First-principles data

crystal, space group, functional, result
Ni₂GaAs, #31, PBEsol, computed bandgap energy 0.0 eV
NbPb₂, #180, r2SCAN, DOS within ~0.4 eV of EF 0.545 states/eV per atom